Q: What does r2SCAN+rVV10 give for a film of magnesium bismuthate (100) on rhombohedral alumina(01-12)?
A: The minimum distance across the interface d_min is 1.80 angstrom and the potential step due to the interface dipole is 1.35 eV.